GaBN2 (space group Aem2), on the lattice of AlBN2
functional: r2SCAN+rVV10
computed smallest direct gap: 3.991 eV

GaBiTe (space group Pnma, No. 62)
functional: DFT-HSE06
computed smallest direct gap: 0.860 eV

Zn2TiTe4 (space group I-42m)
functional: DFT-HSE06
computed smallest direct gap: 1.640 eV

ordered Ga0.8Al0.2As0.4Sb0.6 (space group Imm2, No. 44), under biaxial strain of +1% in the (100) plane
functional: DFT-HSE06
computed smallest direct gap: 0.703 eV
energy relative to the unstrained cell: 2.004 meV/atom
mean in-plane stress, positive in tension: 1.290 GPa

ordered GaTe0.5S0.5 (space group R3m, No. 160), uniaxial [1-100] strain of -2%
functional: HSE06+D3
computed smallest direct gap: 1.317 eV
energy relative to the unstrained cell: 2.823 meV/atom
uniaxial stress, positive in tension: -1.648 GPa

Na3Ba3As2Bi (space group P-62m), at 1.5 GPa
functional: DD-r2SCANH
computed smallest direct gap: 1.591 eV

Mg6TiO8 (space group Fm-3m, No. 225), uniaxial [001] strain of -1%
functional: DFT-HSE06
computed smallest direct gap: 5.585 eV
hole mass (harmonic mean over directions): 1.917 m_e
energy relative to the unstrained cell: 0.669 meV/atom
uniaxial stress, positive in tension: -2.180 GPa

ZnSe (zinc selenide) (space group P63mc, No. 186)
functional: GW (G0W0@PBE)
computed smallest direct gap: 2.233 eV
observed: ZnSe (F-43m): band gap 2.67 eV (300 K, direct)